Computed values

At the LAK level, Hf3VCN3 (Amm2, orthorhombic) shows a calculated band-gap energy of 0.0 eV.
Measurements on unstrained ZnO (phase not stated) find a band gap of 3.35 eV (bulk, listed as optical band gap). At the hybrid DFT (HSE06) level, rock salt ZnO (Fm-3m, cubic) (+1% biaxial strain in the (001) plane) shows a calculated band-gap energy of 2.6 eV.